compound & space group & case & theory & remark & result & expt. \\
\hline
Sc4IrCuZn2 & R-3m & Y substituting for Sc (next to 1 Cu, 3 Ir and 4 Zn), 1 in 16 & r2SCAN & doubtful: the average over energy may be far from the value at the Fermi level itself, and can even change the other way & density of states within about 0.4 eV of the Fermi energy 0.575 states/eV per atom & - \\
trigonal beryllium bromide & P3$_1$21, no. 152 & - & PBE & - & a-axis lattice constant 6.248 Å; length of lattice vector c 7.110 Å & - \\
trigonal Ag$_2$AuSn & P3m1, no. 156 & Cd atom occupying an Ag lattice site (next to 9 Ag and 3 Sn), 25% Cd & SCAN & - & density of states within about 0.4 eV of the Fermi energy 0.313 states/eV per atom & - \\
hexagonal CoFe & P-6m2, no. 187 & (11-20) surface plane, 6.1 Å film & PBE & doubtful & surface energy σ 3.36 J m-2 & - \\
monoclinic ZrTi$_3$O$_8$ & P2, no. 3 & P atom occupying an O lattice site (site 3 of 4), 1 in 16 & PBEsol & - & computed maximum bandgap in the neighbourhood of the Fermi energy 0.874 eV; computed energy of the lowest unoccupied state relative to the highest occupied state 0.000 eV & - \\
FeSi-type cobalt monosilicide & - & (001) surface plane, 8.8 Å film & r2SCAN & - & vacuum work function 4.51 eV & CoSi (P213): work function = 4.87 eV (polycrystal) \\
hexagonal diamond silicon & - & (11-20) surface plane, 3.8 Å film, hydrogen-capped & HSE06 & - & E$_{vac}$ − E$_{CBM}$ 2.25 eV & - \\
tetragonal WGeSi & I4mm, no. 107 & - & PBE & - & a-axis lattice constant 3.287 Å; length of lattice vector c 8.083 Å; mass density 10.82 g/cm^3; average nearest-neighbor distance ⟨d$_{NN}$⟩ 2.648 Å; shortest interatomic distance d$_{min}$ 2.646 Å & - \\